Computed values

Calculations on CsRbCu2SSe (Amm2) with HSE06 yield a me* of 0.42 m₀.
With PBEsol, we obtain for B₂InN₄Sc (#121) a me* of 0.64 m₀.
With M11-L, we obtain for LiVSe2 (R3m) (+0.75% biaxial strain in the (0001) plane) (remark: doubtful: the gap is so narrow that the bands may be inverted) a me* of 0.94 m₀.
Calculations on La2Zr2O7 (Fd-3m) (+1.2% biaxial strain in the (111) plane) with r²SCAN yield a me* of 1.09 m₀.
Calculations on LiSnNO (Pmmn) with r2SCAN-L yield a me* of 0.26 m₀.
With HSE06, we obtain for Na2Ge2Se5 (P21/c) a me* of 0.32 m₀.
Calculations on an ultrathin sheet of S₂Sb₂Se with r²SCAN yield a me* of 0.22 m₀.
With r²SCAN, we obtain for C₈H₆N₂S₆ (#14) (under an applied pressure of 1 GPa) a me* of 0.66 m₀.
With PBEsol, we obtain for AsKSr (#129) (cell parameters taken from KSrSb) a me* of 0.18 m₀.
With r²SCAN, we obtain for OsP₄ (#20) a me* of 0.34 m₀.
With r²SCAN, we obtain for Ge₃O₈Pb (#12) (uniaxial strain ε = +0.8% along [010]) a me* of 0.18 m₀.
Calculations on AlGeHSr (#156) ((10-10) biaxial strain, ε = -1%) with r²SCAN yield a me* of 0.27 m₀.
Calculations on KLaTe₄ (#125) with MGGAC yield a me* of 0.61 m₀.
In the lab, SiO2 (amorphous) shows an electron mass of 0.5 m_e (film, tunnelling effective mass, thermally grown thin oxide, Fowler-Nordheim tunnelling). With PBEsol, we obtain for moganite (SiO2) (C2/c) (+1.5% uniaxial strain along [100]) a me* of 0.51 m₀.
With r²SCAN, we obtain for BaP₃ (#14) (remark: doubtful) a me* of 0.79 m₀.
Calculations on ordered AlP₀.₈₇₅As₀.₁₂₅ (#42) (cell parameters taken from Ga₈P₇As) with mBJ yield a me* of 0.35 m₀.